{"formula": "Pt₂YBa", "sg": "#123", "case": "constrained to the CaYPt₂ lattice", "xc": "r2SCAN+SOC", "density of states within about 0.2 eV of the Fermi level [states/eV per atom]": 0.365, "mean Fermi velocity [10⁵ m/s]": 6.599}
{"formula": "Al₂Ga₂NSb₃", "sg": "#8", "xc": "HSE06", "density of states within about 0.2 eV of the Fermi level [states/eV per atom]": 0.086}